formula, symmetry, functional, remark, result
monoclinic nickel platinum telluride (NiPt2Te4), C2/m, r²SCAN, -, Te 5p orbital occupancy per atom 4.1; occupied Te 5p band center relative to the Fermi level -4.20 eV
tetragonal Zr3NbPd12 intermetallic, P4/mmm, r²SCAN, -, saturation magnetic polarisation Js 0.059 T; electron spin polarisation at εF 73 %
UHf2Se6, C2/m, r²SCAN+rVV10, -, nearest-neighbour Hf–Se distance 2.65 Å; nearest-neighbour U–Se distance 2.81 Å
Nb3Br8, P-3m1, r²SCAN+rVV10, -, density of states effective mass for electrons 7.8 m0; effective density of states at the conduction band edge at 300 K 5.5e+20 cm⁻³; gap to the next-higher conduction band in the same spin channel 0.20 eV; hole effective mass mp* 9.6 m0; hole DOS mass mdh 9.5 m0; valence-band effective DOS at 300 K 7.3e+20 cm⁻³
tetragonal YNiBC, P4/nmm, r²SCAN, -, incompressibility 169 GPa
tetragonal Mg5Ga4Bi intermetallic, P4/mmm, r²SCAN, -, electronic density of states N(EF) with SO coupling 0.37 per eV per atom
monoclinic rubidium promethium holmium selenide (Rb3PmHo2Se6), C2/m, r²SCAN+rVV10 shifted to the HSE06 gap, 4f levels left out, "direct absorption onset at α = 1 μm⁻¹ 3.43 eV; calculated absorption onset energy minus bandgap 0.74 eV; direct absorption onset at α = 10 μm⁻¹ 3.52 eV; optical absorption coefficient for vertical transitions at a wavelength of 589 nm 0.00 per μm; ideal solar cell efficiency η (thickness L = 0.5 μm, direct absorption) 1.3 %"
cubic La4RuCd intermetallic, F-43m, r²SCAN, -, average Bader charge of La 0.78 e; average Bader charge of Ru -1.93 e; average Bader charge of Cd -1.13 e
rhombohedral potassium yttrium zirconium telluride (K3Y3ZrTe8), R-3m, r²SCAN+rVV10, -, mean K Bader volume 22.6 Å³; mean Y Bader volume 16.4 Å³; mean Zr Bader volume 15.6 Å³; mean Te Bader volume 49.8 Å³
cubic Y12Ni6Pd intermetallic, Im-3, r²SCAN, -, "unscreened plasma frequency 1.40 eV; vF,rms 1.34 ×10⁵ m/s; figure of merit ρ0λ 38.0 ×10⁻¹⁶ Ω m²; current spin polarization -15 %"
Cd2(SeO3)F2, Pnma, r²SCAN, -, nearest-neighbour Se–O distance 1.70 Å; nearest-neighbour Cd–F distance 2.23 Å
monoclinic Sr2Ir2In3 intermetallic, C2/m, r²SCAN, -, E_f -0.5 eV atom⁻¹